* reaction WH2(Cp)* → WH(Cp)* + H* on W(110): optB88-vdW//rev-vdW-DF2 (remark: the same calculation in rev-vdW-DF2 missed its lab check) activation energy (Ea) relative to the adsorbed reactant state 0.23 eV
* surface-hydroxylated anatase TiO2(001) (4.7 OH_t/nm²), surface Ti atom (bonded to 4 O, and to 2 F of the adsorbate; 1.6 Å below the adsorbate-free surface's top heavy atom; one of 2 alike) beside reacted MoF6 (split into F5MoO (with O from the slab, on Ti) and F (on Ti)), coverage 0.78 per nm²: r²SCAN on r²SCAN+rVV10 geometries (remark: the real surface's full reconstruction is left out; other products may be lower) ground-state QTAIM charge of Ti 2.37 e, Bader charge on Ti in the core-hole state, including the charge of the hole 2.18 e, difference between the highest and lowest initial-state Ti 2p3/2 shifts of like atoms 0.18 eV
* amorphous In-Ga-Zn oxide (In:Ga:Zn = 10:1:1), O atom (of those within 4 Å) whose 1s level changes most at an O vacancy (charge +2): r²SCAN with a full core hole (remark: such values missed their lab check; a learned potential made the glass; some sites aren't minima in HSE06; some sites include a lasting rearrangement of the glass) mean O K-edge absorption onset over 16 sites (cross-section threshold 0.25 Mb, 1 eV broadening, calibrated to the measured ZnO peak) 531.33 eV, O K-edge XANES onset energy (minimum across 16 sites, 0.25 Mb cross-section criterion, 1 eV broadening, energy scale aligned with the measured ZnO peak) 530.56 eV, 16-site maximum of the O K-shell photoabsorption threshold Eth (0.25 Mb crossing, 1 eV smearing, calibrated to the experimental ZnO peak position) 532.14 eV, site-to-site variation in the oxygen K-edge onset (1σ, 16 sites) 0.43 eV, mean O K-edge onset energy of the 3 sites coordinated by 3 In and 1 Zn (at a cross section of 0.25 Mb, 1 eV broadening, aligned to the experimental ZnO peak) 531.32 eV, O K-edge onset for O bonded to 4 In (σ = 0.25 Mb, 1 eV broadening, calibrated to expt. ZnO peak, avg. of 6 sites) 531.31 eV
* reaction CH3C(O)OOH + SiHF2(GeH3) → CH3COOH + SiHF2(OGeH3) in aqueous solution, undissociated molecules at 1 mol/L in pure water, no explicit solvent: LC-ωPBE-D3(BJ)/SMD//B3LYP-D4 (remark: checked against only a few measurements) Gibbs free energy of reaction at 25 °C -477.2 kJ/mol
* isolated neutral Li–Re diatomic system, lowest electronic state found, spin-unrestricted: scalar-relativistic LDA (remark: unlike r2SCAN's) N↑ − N↓ at 0.3 Å separation 2, N↑ − N↓ at 0.35 Å separation 2, N↑ − N↓ at 0.4 Å separation 2, N↑ − N↓ at 0.45 Å separation 2, N↑ − N↓ at 0.7 Å separation 2, N↑ − N↓ at 0.8 Å separation 2
* bilayer of WSSe (Se-W-S from the bottom) on MoSSe (S-Mo-Se from the bottom) midway between AbA BaB and AbA CbC stacking, sites lettered from the bottom, anions in capitals, strained to a common lattice: optB86b-vdW (remark: not checked against measurements) out-of-plane potential difference (top minus bottom, in vacuum) 53.1 mV
* gas-phase dissociation SiCpMe2⁻ → SiCpMe⁻ (rearranged) + CH3: ωB97M-V//ωB97X-D3(BJ) (remark: not checked against measurements) dissociation energy (T = 0 K) 3.16 eV
* W2C (P-31m, no. 162), interstitial hydrogen diffusion: r²SCAN+rVV10 on rescaled r²SCAN geometries (remark: not checked against measurements; reaching this path from the most stable site may cost more) migration energy for three-dimensional diffusion excluding zero-point energy 0.98 eV, migration energy Em for three-dimensional diffusion including r2SCAN ZPE 1.09 eV
* amorphous InGaZnO_x (In/Ga/Zn molar ratio 1/3/6), Zn atom (bonded to 4 O; 2.98 Å from the defect) at an O vacancy (charge +2; the missing O was bonded to 1 In and 2 Zn; nearest metals In at 2.1 Å, Zn at 2.3 Å, Zn at 3.0 Å, Ga at 3.3 Å and Zn at 3.4 Å): HSE06 on r²SCAN geometries (remark: such values missed their lab check; a learned potential made the glass) electric quadrupole interaction constant C_Q(⁶⁷Zn) 16.2 MHz
* h-BN monolayer, free-standing, with a 21.8° tilt grain boundary of 5- and 7-membered rings with like-atom N-N bonds, and one W atom: HSE06+rVV10 on r²SCAN+rVV10 geometries (remark: not checked against measurements; a trap on the path costs more to leave; from below, a trap on the path costs more to leave; the highest hop lies on one face, not in the crossing; assumes that the spin changes freely) penetration barrier from above, relative to the landing site 1.00 eV, through-sheet diffusion barrier from below, starting at the landing site 0.98 eV
* isolated Ir atom on free-standing Stone-Wales-defected graphene, where it lands, in a periodic sheet of 72 atoms: r²SCAN+rVV10 (remark: the atom heals the defect) WF, atom side 4.34 eV
* Ru(0001), with a quarter layer of O in hcp hollows (2×2), reaction H2 → H* + H* (with one H going to the surface's O), 1.01 nm² cell: r²SCAN+rVV10 dTS(H–O) of the bond formed in the reaction 1.28 Å, H-H distance at the transition state, for a bond that the reaction breaks 1.10 Å, lower bound on the saddle-point imaginary frequency 1509 cm-1